DFT results

1. Ag₂B₂SeTe₃ in No. 5, +1.5% biaxial strain in the (001) plane: hybrid DFT (HSE06) calculated E_g (direct) 1.846 eV